[RPBE on rescaled rev-vdW-DF2 geometries] single Ge-for-Si substitution in the terminating Si plane of NiSi2(111) (remark: the same calculation in rev-vdW-DF2 missed its lab check on pure metals): ΔE_sub (Ge from Ge(s), Si to Si(s)) = -0.13 eV, segregation energy E_seg with respect to the same type of site at a depth of 4.6 Å (negative if this site is favoured) = -0.58 eV
[r2SCAN+rVV10] NH3 on the fully Si–OH terminated 4H-SiC(0001) surface, molecularly adsorbed at 1.02 per nm² (remark: an idealized termination): adsorbate charge state from Bader charge analysis (net charge, electron gain negative) = 0.07 e, vacuum level shift ΔE_vac due to adsorption = -0.59 eV
[DFT-PBEsol] Gd-doped antipolar orthorhombic Pbca Hf0.5Zr0.5O2 with 12.5% Gd on the cation sites and 3.12% charge-compensating O vacancies on the O sites, fully relaxed, single Hf14Zr14Gd4O62 SQS (remark: not checked against measurements): shortest lattice parameter of the pseudocubic cell = 5.065 Å, second-longest pseudocubic lattice parameter = 5.127 Å, pseudocubic long-axis length = 5.259 Å
[DFT-r2SCAN] amorphous In-Ga-Zn oxide (In:Ga:Zn = 1:1:2), O atom (bonded to 2 In and 1 Ga; 3.55 Å from the defect) at interstitial H (charge -1; as H on metal; nearest metals Zn at 1.6 Å, Zn at 1.9 Å, Zn at 2.6 Å, Ga at 2.8 Å and Zn at 3.2 Å) (remark: such values missed their lab check; a learned potential made the glass; usually not the lowest form at this charge): ¹⁷O C_Q = 5.74 MHz, quadrupole asymmetry parameter η = 0.05
[PBEsol ΔSCF on r2SCAN+rVV10 geometries] hydroxyl-covered (0001) face of alpha-Al2O3 bearing 15.3 bridged OH groups per square nanometre, C atom (bonded to 2 H, C and Zn; one of 2 alike) of intact adsorbed ZnEt2, 0.73 nm⁻² coverage (remark: not checked against measurements): core-level C 1s binding-energy shift (relative to C bonded to 2 H, C and Zn in gaseous ZnEt2) = -1.58 eV
[CCSD(T)//ωB97X-D3(BJ)] the gas-phase dissociative ionization e⁻ + MgCl(SH) → MgCl⁺ + SH + 2 e⁻ (remark: not checked against measurements): 0 K thermochemical threshold energy = 11.25 eV
[PBEsol at r2SCAN's lattice] diamond cubic Si, Si_i–Sn_Si pair, charge +2, C2v symmetry, atom: the defect's Si, with 9 Si and 1 Sn as neighbours: highest local vibrational mode (LVM) frequency with only this atom allowed to move (64-site supercell, single-k-point sampling) = 253 cm^-1
[DFT-HSE06] an O vacancy near the interface of Hf0.5Zr0.5O2/SiO2 on Si(001), 1.7 Å into the amorphous SiO2 from interface 3, the second interface of SiO2 with Hf0.5Zr0.5O2, at a site bonded to 2 Si (remark: one site in one model; one charge is only metastable; this method missed its lab check): energy of the +1/0 charge transition level above the valence-band maximum of silicon = -0.89 eV, energy from the +1/0 defect level up to the conduction band minimum of silicon = 2.02 eV, ε(+1/0) − E_VBM, a-Hf0.5Zr0.5O2 = 2.40 eV, E_c − E(+1/0), amorphous Hf0.5Zr0.5O2 = 2.91 eV, ε(+1/0) − E_VBM, a-SiO2 = 2.94 eV, E_c − E(+1/0), amorphous SiO2 = 4.53 eV
[DFT-r2SCAN] interstitial Ag in amorphous As2Se3, charge state +1, averaged over cells (remark: a learned potential made the glass; the guest binds to a flaw of the glass in some cells): q_Bader(Ag) at the starting point of migration = 0.34 e, N↑ − N↓ in the initial state of migration = 0 μB, shortest interatomic distance to Ag in the initial state of migration = 2.58 Å, deformation energy of the glass, initial site of the hop = 0.21 eV
[scalar-relativistic Hartree-Fock] isolated Ar⁰–Kr⁰ atom pair, lowest-lying state found, measured from the free-atom dissociation limit (remark: the same calculation in r2SCAN missed its lab check on noble gases' repulsion below 80 eV): interatomic potential at 0.5 Å = 1251.7 eV, interatomic potential at 0.6 Å = 714.5 eV, interatomic potential at 0.7 Å = 449.1 eV, interatomic potential at 0.8 Å = 299.6 eV, interatomic potential at 0.9 Å = 205.0 eV, interatomic potential at 1 Å = 140.8 eV
[rev-vdW-DF2//r2SCAN+rVV10] (101) surface of α-cristobalite SiO2 at a coverage of 4.9 OCH3 nm⁻², reaction OMe* + BuSH → SBu* + MeOH (BuSH = butanethiol), 1.63 nm² periodic slab model (remark: r2SCAN+rVV10 missed its lab check on barriers): ΔE‡ (from the adsorbed state) = 1.84 eV, saddle-point energy relative to the isolated reactants = 1.43 eV
[optB88-vdW//rev-vdW-DF2] the reaction CH2CH* → CH2C* + H* on Ni(111) (remark: not checked against measurements): ΔE_r (each adsorbed species calculated separately) = -0.33 eV